Simulation summary

Boltzmann equation in r2SCAN predicts that Y4O4S3 in Amm2 has a fractional contribution of intermode tunnelling to κph at T = 300 K from the phonon Boltzmann equation in r2SCAN of 3.76 %, a highest-to-lowest directional ratio of lattice thermal conductivity κl at 300 K obtained by solving the BTE with r2SCAN force constants of 2.51, a smallest principal value of the lattice thermal conductivity tensor at 300 K calculated with the r²SCAN functional of 3.82 W/mK, a mean relative phonon linewidth at 300 K (BTE, r2SCAN) of 1.44 % and an average lattice thermal conductivity at 300 K from the Boltzmann transport equation with r2SCAN of 7.00 W/mK.
HSE06 predicts that La₆UO₁₂ (lanthanum uranium oxide) in R3̄ has an E_form of -3.6 eV per atom.